formula & symmetry & case & theory & bulk modulus [GPa] & measured \\
\hline
zinc-blende BP & F-43m & - & PBE & 162 & bulk modulus = 170 GPa (zincblende) \\
ordered Ga$_{0.5}$Al$_{0.5}$Bi & No. 115 & with the lattice vectors of GaAlSb$_2$ & PBE & 59 & - \\